According to ωB97M-V/SMD//B3LYP-D4 with no outer waters, the substitution step from [WO3(OH)]⁻ to [WO3(H3SiO4)]⁻ in water (H4SiO4 consumed, H2O released) (ligand, in any protonation state: silicate) (remark: not checked against measurements, and ωB97M-V/SMD's mean absolute error on binding constants is 8.1 log units) has a log_10 K (25 °C) of 0.8 and a standard reaction Gibbs energy at 25 °C of -4.4 kJ/mol.